First-principles data

optB88-vdW//r2SCAN+rVV10 predicts that bis(acetylacetonato)dicarbonylruthenium adsorbed on a full inhibitor layer of bis(dimethylamino)dimethylsilane (bound by SiMe2(NMe2)2 → SiC4H12N* + C2H6N*; 1.1 per nm²) on bare (100) face of TiN (slab cell with a surface area of 1.78 nm²) (remark: not checked against measurements) has a molecular adsorption energy (negative if bound) of -1.21 eV.
rev-vdW-DF2//r2SCAN+rVV10 predicts that tetrakis(dimethylamido)hafnium adsorbed on a full inhibitor layer of benzotriazole (bound by benzotriazole + OH* → C6H4N3* + H2O; 4.2 per nm²), less one molecule per cell, on amorphous HfO2 with 6.7×10¹⁴ OH/cm² (slab cell with a surface area of 1.19 nm²) (remark: not checked against measurements; one patch of a glass that a learned potential made) has a molecular adsorption energy (negative if bound) of -0.69 eV.